Computed values

DFT (LDA) run on CrInO₂ (space group R3̄m) finished: density of electronic states g(E) within roughly 0.2 eV on either side of the Fermi level = 0.325 states/eV per atom, average v_F = 2.163 10⁵ m/s, maximum local spin moment = 2.549 Bohr magnetons
hybrid DFT (HSE06) run on Ti5Ir (space group Cmmm) finished: density of electronic states g(E) within roughly 0.2 eV on either side of the Fermi level = 0.821 states/eV per atom
r2SCAN+D3(BJ) run on HgSbP (space group Cm), +1.6% uniaxial strain along [010] finished: density of electronic states g(E) within roughly 0.2 eV on either side of the Fermi level = 0.108 states/eV per atom, ΔE vs. the undeformed cell = 1.188 meV/atom, uniaxial stress σ (positive in tension) = 0.761 GPa
DFT (r2SCAN) run on SnNi₂Au (space group P4/mmm) finished: density of electronic states g(E) within roughly 0.2 eV on either side of the Fermi level = 0.567 states/eV per atom, average v_F = 3.950 10⁵ m/s, directionally averaged bare plasma frequency = 4.503 eV, Drude ħω_p (ab-plane component) = 4.795 eV, c-axis unscreened plasma energy = 3.854 eV, ⟨ρλ⟩ (orientational average) = 11.90 10⁻¹⁶ Ω m²